Q: What does hybrid DFT (HSE06) give for H(i) in 3R-WSe2 (R3m)?
A: The E(+/0) - E_VBM is 1.27 eV and the E_CBM - E(+/0) is 0.27 eV.

Task: estimate the r²SCAN+rVV10 with HSE06 band edges result for interstitial Te in Te2SeO7 (Pmn21) (remark: further charges may be stable).
Answer: E(2+/0) - E_VBM 2.32 eV and E_CBM - E(2+/0) 2.23 eV

Task: estimate the hybrid DFT (HSE06) result for holes in Nd4Cu2O7 (C2/m).
Answer: Seebeck coefficient at 300 K and a carrier concentration of 1e+18 cm⁻³ 731 μV K⁻¹, Seebeck coefficient at 300 K and a carrier concentration of 1e+19 cm⁻³ 532 μV K⁻¹, Seebeck coefficient at 300 K and a carrier concentration of 1e+20 cm⁻³ 334 μV K⁻¹ and Seebeck coefficient at 300 K and a carrier concentration of 1e+21 cm⁻³ 131 μV K⁻¹

Task: estimate the r²SCAN+U result for YNi4Au3O12 (Im-3).
Answer: second-order elastic constant C44 65.0 GPa